RbYAuTe3 [Cmcm] / r²SCAN+rVV10 / mean Bader charge (Rb) 0.79 e / mean Bader charge (Y) 1.84 e / mean Bader charge (Au) -0.41 e / mean Bader charge (Te) -0.74 e
Cu4Au3Ga2 [C2/m] / r²SCAN / mean Bader charge (Cu) 0.16 e / mean Bader charge (Au) -0.59 e / mean Bader charge (Ga) 0.56 e
Pd2AgAu [Imma] / r²SCAN / mean Bader charge (Pd) -0.02 e / mean Bader charge (Ag) 0.23 e / mean Bader charge (Au) -0.20 e
CuMg2AlSe4 [I-42m] / r²SCAN / mean Bader charge (Cu) 0.43 e / mean Bader charge (Mg) 1.65 e / mean Bader charge (Al) 2.22 e / mean Bader charge (Se) -1.49 e
HfTaMo [Imma] / r²SCAN / mean Bader charge (Hf) 1.29 e / mean Bader charge (Ta) -0.27 e / mean Bader charge (Mo) -1.02 e
C11H18Cl2N4OPdS [P-1] / r²SCAN+rVV10 / mean Bader charge (N) -1.33 e / mean Bader charge (H) 0.10 e / mean Bader charge (Pd) 0.56 e / mean Bader charge (C) 0.39 e / mean Bader charge (O) -1.35 e / mean Bader charge (S) 1.29 e
C14H13IN2PdS [P-1] / r²SCAN+rVV10 / mean Bader charge (N) -0.58 e / mean Bader charge (H) 0.06 e / mean Bader charge (Pd) 0.45 e / mean Bader charge (C) 0.02 e / mean Bader charge (S) 0.10 e / mean Bader charge (I) -0.43 e
Ca2LaAlO [P4/mmm] / r²SCAN / mean Bader charge (Ca) 1.30 e / mean Bader charge (La) 1.23 e / mean Bader charge (Al) -2.31 e / mean Bader charge (O) -1.52 e
Sc4Ti2Ga3N3 [C2/c] / r²SCAN / mean Bader charge (Sc) 1.60 e / mean Bader charge (Ti) 1.49 e / mean Bader charge (Ga) -1.17 e / mean Bader charge (N) -1.96 e
NaBiWMoO8 [I-4] / r²SCAN / mean Bader charge (Na) 0.90 e / mean Bader charge (Bi) 2.16 e / mean Bader charge (W) 2.98 e / mean Bader charge (Mo) 2.76 e / mean Bader charge (O) -1.10 e
CuMn5Te8 [F-43m] / r²SCAN+rVV10 / mean Bader charge (Cu) 0.24 e / mean Bader charge (Mn) 0.95 e / mean Bader charge (Te) -0.62 e
CoPt7 [Fm-3m] / r²SCAN / mean Bader charge (Co) 0.81 e / mean Bader charge (Pt) -0.12 e
Sc4IrZn3 [P4/mmm] / r²SCAN / mean Bader charge (Sc) 1.50 e / mean Bader charge (Ir) -1.99 e / mean Bader charge (Zn) -1.34 e
Ca3Pt7Si4 [C2/m] / r²SCAN / mean Bader charge (Ca) 1.40 e / mean Bader charge (Pt) -1.12 e / mean Bader charge (Si) 0.91 e
Co6Al19 [C2/m] / r²SCAN / mean Bader charge (Co) -4.63 e / mean Bader charge (Al) 1.46 e
Ga4SiSe7 [Pc] / r²SCAN+rVV10 / mean Bader charge (Ga) 1.06 e / mean Bader charge (Si) 0.89 e / mean Bader charge (Se) -0.73 e
K6(SeO5)(SeO4) [P41212] / r²SCAN / mean Bader charge (K) 0.85 e / mean Bader charge (Se) 2.86 e / mean Bader charge (O) -1.20 e
Sc6AsSe2S3 [C2/m] / r²SCAN / mean Bader charge (Sc) 1.62 e / mean Bader charge (As) -1.82 e / mean Bader charge (Se) -1.44 e / mean Bader charge (S) -1.68 e
C20H13NO2 [P21] / r²SCAN+rVV10 / mean Bader charge (C) 0.14 e / mean Bader charge (H) 0.07 e / mean Bader charge (O) -1.20 e / mean Bader charge (N) -1.28 e
YTiZn2 [P4/mmm] / r²SCAN / mean Bader charge (Y) 1.43 e / mean Bader charge (Ti) 1.05 e / mean Bader charge (Zn) -1.24 e
YPO4·2H2O [C2/c] / r²SCAN+rVV10 / mean Bader charge (Y) 2.35 e / mean Bader charge (H) 0.65 e / mean Bader charge (P) 3.88 e / mean Bader charge (O) -1.47 e
Mn3TiO8 [R-3m] / r²SCAN+U+rVV10 / mean Bader charge (Mn) 1.99 e / mean Bader charge (Ti) 2.38 e / mean Bader charge (O) -1.04 e
TiNb3In2C2 [P3m1] / r²SCAN / mean Bader charge (Ti) 1.49 e / mean Bader charge (Nb) 1.19 e / mean Bader charge (In) -0.60 e / mean Bader charge (C) -1.94 e
Ba2GaAl4Si3 [P-4m2] / r²SCAN / mean Bader charge (Ba) 1.20 e / mean Bader charge (Ga) -1.23 e / mean Bader charge (Al) 1.24 e / mean Bader charge (Si) -2.03 e
C5H6N6 [P2/c] / r²SCAN+rVV10 / mean Bader charge (C) 0.98 e / mean Bader charge (H) 0.15 e / mean Bader charge (N) -0.97 e
Zn2AuInS4 [I-42m] / r²SCAN / mean Bader charge (Zn) 0.97 e / mean Bader charge (Au) 0.15 e / mean Bader charge (In) 1.35 e / mean Bader charge (S) -0.86 e
CoRh5 [P2/m] / r²SCAN / mean Bader charge (Co) 0.46 e / mean Bader charge (Rh) -0.09 e
Sr2SeF2 [I4/mmm] / r²SCAN / mean Bader charge (Sr) 1.62 e / mean Bader charge (Se) -1.51 e / mean Bader charge (F) -0.86 e
NbPdCu [P-6m2] / r²SCAN / mean Bader charge (Nb) 1.08 e / mean Bader charge (Pd) -0.82 e / mean Bader charge (Cu) -0.27 e
Na4Rh3IrSe8 [R-3m] / r²SCAN / mean Bader charge (Na) 0.85 e / mean Bader charge (Rh) 0.37 e / mean Bader charge (Ir) 0.29 e / mean Bader charge (Se) -0.60 e
PbTiTeO6 [P-31c] / r²SCAN / mean Bader charge (Pb) 1.57 e / mean Bader charge (Ti) 2.35 e / mean Bader charge (Te) 3.42 e / mean Bader charge (O) -1.22 e
CaIrO3-type NaNiF3 / r²SCAN+U / mean Bader charge (Na) 0.91 e / mean Bader charge (Ni) 1.48 e / mean Bader charge (F) -0.79 e